DFT results

## hydroxylated monoclinic ZrO2(-111), with 4.5 bridging OH per nm², reaction C6H6N* + H2O → aniline + OH* at a full inhibitor layer of aniline (bound by aniline + OH* → C6H6N* + H2O; 2.3 per nm²), 1.33 nm² cell
r2SCAN+rVV10 results
length of the O-Zr bond created by the reaction, measured in the product: 2.21 Å